DFT results

BLYP gives Sc2In2GaN5 (R3m) a formation energy of -0.7 eV atom⁻¹.
r2SCAN predicts that HfGeSi (C2/c) (remark: doubtful: it includes the strain energy of another functional's geometry) has a formation energy of -0.4 eV atom⁻¹.
LDA gives Ba2CoMoO6 (Fm-3m) (remark: doubtful: it includes the strain energy of another functional's geometry) a formation energy of -2.7 eV atom⁻¹.
PBEsol predicts that HfZr2SiO8 (Cm) has a formation energy of -3.3 eV atom⁻¹.